DFT results

We ran BEEF-vdW on rescaled rev-vdW-DF2 geometries on Al on one N site 4.3 Å below the TiN(100) surface (remark: the same calculation in rev-vdW-DF2 missed its lab check on pure metals; run without spin, though it may be magnetic) and found that its replacement energy of N by Al, with solid Al as the Al source and gaseous NH3 minus 3/2 H2 as the N reservoir is 7.68 eV.

When Pd substituting for one Ta atom at a depth of 4.0 Å in Al-terminated Al3Ta(110) is calculated with RPBE on rescaled rev-vdW-DF2 geometries (remark: the same calculation in rev-vdW-DF2 missed its lab check on pure metals), the energy to replace one tantalum atom with palladium using the elemental solids as reservoirs is -0.04 eV.

When Mo/Si-terminated tetragonal MoSi2(110) with one Mo atom at 2.3 Å depth replaced by In is calculated with r2SCAN+rVV10 on rescaled rev-vdW-DF2 geometries (remark: the same calculation in rev-vdW-DF2 missed its lab check on pure metals), the substitution energy of In for Mo (In referenced to gas-phase InH3 minus 3/2 H2, Mo to solid Mo) is 2.70 eV and the energy of segregation from the corresponding site 4.6 Å deep to this site (negative if favorable) is -0.66 eV.

We ran DFT (r2SCAN) on Ta_Ru substitutional defect in amorphous Ru72B28 (site-averaged) (remark: not checked against measurements; a learned potential made the glass) and found that its energy of substitution with Ta and Ru chemical potentials taken from the bulk elements is -1.12 eV.

When Nb_Ru in RuAl(110) (Al/Ru-terminated, site depth 4.2 Å) is calculated with r2SCAN+rVV10 on rescaled rev-vdW-DF2 geometries (remark: the same calculation in rev-vdW-DF2 missed its lab check on pure metals; the slab may have a lower magnetic state), the energy to replace one ruthenium atom with niobium using the elemental solids as reservoirs is 0.49 eV.

When Ga on Ru's site in amorphous Ru50Zr50 (mean over sites) is calculated with RPBE on r2SCAN geometries (remark: not checked against measurements; a learned potential made the glass), the energy of substitution with Ga and Ru chemical potentials taken from the bulk elements is -0.49 eV.

When Y_Ta substitutional defect in amorphous Ru37Ta37N26 (site-averaged) is calculated with RPBE on r2SCAN geometries (remark: not checked against measurements; a learned potential made the glass; only 2 sites gave a value), the energy of substitution with Y and Ta chemical potentials taken from the bulk elements is -0.03 eV.

When Y_W substitutional defect in amorphous Ru46W28N26 (site-averaged) is calculated with RPBE on r2SCAN geometries (remark: not checked against measurements; a learned potential made the glass; only 2 sites gave a value), the energy of substitution with Y and W chemical potentials taken from the bulk elements is -1.22 eV.

We ran rev-vdW-DF2 on hydrogen substituting for a single nickel atom 0.7 Å beneath the nickel-terminated (100) surface of delta-Ni2Si (b < a < c, H sits off-centre in its vacancy, formation of the vacancy included) (remark: this method missed its lab check on pure metals; the clean slab may be magnetic) and found that its energy to substitute H for Ni, with H from ½ H2(g) and Ni returned to ferromagnetic Ni(s) is 0.62 eV.

We ran rev-vdW-DF2 on Ga in place of one Ni atom 1.7 Å below the ferromagnetic Ni(100) surface (remark: this method missed its lab check on pure metals) and found that its E_f(Ga_Ni) vs. GaH3(g) − 3/2 H2(g) and FM solid Ni is -2.46 eV and its energy of segregation from the corresponding site 5.2 Å deep to this site (negative if favorable) is 0.07 eV.

We ran DFT (r2SCAN) on amorphous Ti47N33O20 with one Ti atom replaced by V (site-averaged) (remark: not checked against measurements; a learned potential made the glass) and found that its energy of substitution with V and Ti chemical potentials taken from the bulk elements is 1.13 eV.

When Ni/Si-terminated NiSi(010) with one Ni atom 3.3 Å below the surface replaced by Ga (unit cell with b < a < c) is calculated with RPBE on rescaled rev-vdW-DF2 geometries (remark: the same calculation in rev-vdW-DF2 missed its lab check on pure metals), the E_f(Ga_Ni) vs. GaH3(g) − 3/2 H2(g) and FM solid Ni is 1.14 eV and the energy of segregation from the corresponding site 5.0 Å deep to this site (negative if favorable) is -0.08 eV.

We ran rev-vdW-DF2 on As_Ti in Ti5Si3(0001) (Si/Ti-terminated, site depth 1.1 Å) (As moves off-site on relaxation) (remark: this method missed its lab check on pure metals) and found that its substitution energy of As for Ti (As referenced to gas-phase AsH3 minus 3/2 H2, Ti to solid Ti) is 0.75 eV and its energy of segregation from the corresponding site 3.8 Å deep to this site (negative if favorable) is -0.69 eV.

We ran RPBE on r2SCAN geometries on Be on W's site in amorphous Ni55W45 (mean over sites) (remark: not checked against measurements; a learned potential made the glass; only 1 site gave a value) and found that its energy of substitution with Be and W chemical potentials taken from the bulk elements is 0.15 eV.

We ran BEEF-vdW on rescaled rev-vdW-DF2 geometries on Ta_Si in CoSi2(110) (Co/Si-terminated, site depth 3.8 Å) (remark: the same calculation in rev-vdW-DF2 missed its lab check on pure metals) and found that its energy to replace one silicon atom with tantalum using the elemental solids as reservoirs is 0.54 eV.

When Ga_Ta substitutional defect in amorphous Ru37Ta37N26 (site-averaged) is calculated with PBEsol on r2SCAN geometries (remark: not checked against measurements; a learned potential made the glass; only 2 sites gave a value), the energy of substitution with Ga and Ta chemical potentials taken from the bulk elements is 1.61 eV.

We ran RPBE on rescaled rev-vdW-DF2 geometries on Nb on one top-plane Si site of the Si-terminated C49-TiSi2(021) surface (a<c<b cell choice) (remark: the same calculation in rev-vdW-DF2 missed its lab check on pure metals; the real surface would probably be partly covered by its own adatoms; metastable, as the impurity lies lower away from the site) and found that its energy to replace one silicon atom with niobium using the elemental solids as reservoirs is 1.35 eV and its energy of segregation from the corresponding site 5.4 Å deep to this site (negative if favorable) is 0.17 eV.

When Nb_Ti substitutional defect in amorphous TiSi (site-averaged) is calculated with DFT (r2SCAN) (remark: not checked against measurements; a learned potential made the glass), the energy of substitution with Nb and Ti chemical potentials taken from the bulk elements is 0.29 eV.